SevenNet-l3i5 (machine-learned potential) predicts that tetragonal Ca4YIn5 [P4/mmm, #123] (remark: without LO-TO splitting) has a highest Γ-point phonon frequency of 144 cm-1.

vdW-DF-cx predicts that the (100) surface of LuCo2Ge2 [I4/mmm] (7.7 Å film) has an average DOS within approximately ±0.2 eV of the Fermi level of 0.812 states/eV per atom.

r2SCAN gives the point defect Re_Ti in A15 Ti3Pt (1 out of 24) an average DOS within approximately ±0.4 eV of the Fermi level of 1.054 states/eV per atom.

PBEsol gives the point defect Pd_Pt in tetragonal BaPt2Zn4 [P42/mnm, #136] (1 out of 8) a substitution energy of 0.3 eV.